Within r2SCAN+rVV10, trigonal TaHgCsCl6 in P312, No. 149 is found to have a magnitude of the Hg quadrupole coupling constant of 26.7 MHz, a highest Hg NQR frequency of 13.4 MHz, a tantalum electric field gradient (Vzz) of 0.26 ×10²¹ V/m², a magnitude of the Ta quadrupole coupling constant of 19.9 MHz and a highest Ta NQR frequency of 4.26 MHz.
La3PdAu2Hg2In in Amm2 was studied in r2SCAN, where its magnitude of the Au quadrupole coupling constant equals 389 MHz, its highest Au NQR frequency equals 199 MHz, its mercury electric field gradient (Vzz) equals -4.15 ×10²¹ V/m², its EFG asymmetry parameter η at the Hg site equals 0.88, its magnitude of the Hg quadrupole coupling constant equals 38.9 MHz and its highest Hg NQR frequency equals 21.8 MHz.